{"formula": "BaAsSe₂F", "sg": "P-1, triclinic", "xc": "r²SCAN + spin-orbit coupling", "SOC-induced valence-band spin splitting [meV]": 0.00, "spin-splitting parameter α of the valence band [eV Å]": 0.00, "spin-orbit-induced spin splitting in the conduction band [meV]": 0.00, "coefficient α of the linear-in-k spin splitting in the conduction band [eV Å]": 0.00}
{"formula": "type-II clathrate Na₂RbGe₁₇", "xc": "r2SCAN meta-GGA", "number of 4p electrons per rubidium atom in filled states": 6.0, "centroid of the occupied Rb 4p PDOS (E_F = 0) [eV]": -13.27, "number of 4s electrons per germanium atom in filled states": 1.4, "centroid of the occupied Ge 4s PDOS (E_F = 0) [eV]": -9.54, "number of 4p electrons per germanium atom in filled states": 2.7, "centroid of the occupied Ge 4p PDOS (E_F = 0) [eV]": -4.30}
{"formula": "RbCoTc2O8", "sg": "P-3", "xc": "r²SCAN+U", "mean atomic volume [Å^3/atom]": 16.4}
{"formula": "Y₄AsP₂Se", "sg": "P2/m, monoclinic", "xc": "r2SCAN meta-GGA", "stiffness coefficient c46 [GPa]": 19.2}
{"formula": "AgSc(SeO3)2", "sg": "Pnma", "xc": "r2SCAN meta-GGA", "m_e*[010] [m0]": 1.3, "electron mass parallel to the c-axis [m0]": 2.4, "electron effective mass along the a axis [m0]": 9.7}
{"formula": "Na₄Sn₄C₆O₁₂F₆", "sg": "P-1, triclinic", "xc": "r2SCAN meta-GGA", "bulk modulus B [GPa]": 22}
{"formula": "CrBa₂N₃", "sg": "Cmcm, orthorhombic", "xc": "HSE06 hybrid DFT", "magnitude of the largest Cr magnetic moment within atomic spheres [Bohr magnetons]": 0.73}
{"formula": "C₁₉H₁₉FeN", "sg": "P2₁, monoclinic", "xc": "r²SCAN+rVV10", "V_zz(N) [×10²¹ V/m²]": -8.45, "η of the EFG at N": 0.21, "magnitude of the N quadrupole coupling constant [MHz]": 4.18, "position of the highest-frequency peak in the nitrogen NQR spectrum [MHz]": 3.35, "V_zz(Fe) [×10²¹ V/m²]": 11.1, "η of the EFG at Fe": 0.10}
{"formula": "Ga₃PdHf₄", "sg": "Pmm2, orthorhombic", "xc": "r2SCAN meta-GGA", "average Bader charge of Hf [e]": 1.46, "average Bader charge of Pd [e]": -1.85, "average Bader charge of Ga [e]": -1.32}
{"formula": "HfPt5As", "sg": "P4/mmm", "xc": "r2SCAN meta-GGA", "shear modulus [GPa]": 54.5, "E-modulus [GPa]": 150, "Poisson's ratio ν": 0.38, "density ρ [g cm⁻³]": 17.6, "bulk modulus (K) [GPa]": 205, "Ranganathan–Ostoja-Starzewski anisotropy index": 0.50}
{"formula": "VNbCu₆Se₈", "sg": "P-42m, tetragonal", "xc": "r2SCAN meta-GGA", "m_e* [m0]": 2.40}
{"formula": "C2H5ClN6PbS", "sg": "P21/c", "xc": "r²SCAN+rVV10", "number of 2p electrons per nitrogen atom in filled states": 3.6, "occupied N 2p band center relative to the valence band maximum [eV]": -5.85, "number of 1s electrons per hydrogen atom in filled states": 0.5, "occupied H 1s band center relative to the valence band maximum [eV]": -7.93, "number of 3p electrons per sulfur atom in filled states": 4.3, "occupied S 3p band center relative to the valence band maximum [eV]": -2.08}
{"formula": "AlZn₂BaGe", "sg": "I4mm, tetragonal", "xc": "r2SCAN meta-GGA", "stiffness coefficient c11 [GPa]": 97.9, "stiffness coefficient c12 [GPa]": 26.2, "stiffness coefficient c13 [GPa]": 41.3, "stiffness coefficient c33 [GPa]": 92.3, "stiffness coefficient c44 [GPa]": 51.1, "stiffness coefficient c66 [GPa]": 36.6}
{"formula": "NpCuCl₆", "sg": "C2/m, monoclinic", "xc": "r²SCAN+rVV10", "ΔH_f [eV atom⁻¹]": -1.64}
{"formula": "ordered Hg₀.₂₅Cd₀.₇₅Te", "sg": "P-43m, cubic", "xc": "r²SCAN+rVV10", "number of 5d electrons per mercury atom in filled states": 10, "occupied Hg 5d band center relative to the valence band maximum [eV]": -6.69, "number of 4d electrons per cadmium atom in filled states": 10, "occupied Cd 4d band center relative to the valence band maximum [eV]": -8.41, "number of 5s electrons per tellurium atom in filled states": 1.9, "occupied Te 5s band center relative to the valence band maximum [eV]": -10.94}
{"formula": "ZrBa₂SeS₃", "sg": "Immm, orthorhombic", "xc": "r²SCAN+rVV10", "average Bader charge of Ba [e]": 1.52, "average Bader charge of Zr [e]": 2.16, "average Bader charge of Se [e]": -1.22, "average Bader charge of S [e]": -1.33}